Formula	System	Functional	Remark	Nuclear quadrupole interaction constant C_Q(¹¹⁵In) [MHz]
amorphous In-Zn oxide (In:Zn = 5:1)	In atom (bonded to 5 O; 3.82 Å from the defect) at an O vacancy (charge +2; the missing O was bonded to 1 In and 2 Zn; nearest metals Zn at 2.0 Å, Zn at 2.1 Å, In at 2.3 Å, Zn at 3.2 Å and In at 3.6 Å)	HSE06 on r²SCAN geometries	such values missed their lab check, which had only other elements; a learned potential made the glass	-185